TiNiCoAl [F-43m], 8 GPa by PBEsol -> electronic DOS in a window of about ±0.2 eV centered on the Fermi energy 0.876 states/eV per atom, average electron speed at the Fermi level 2.712 10⁵ m/s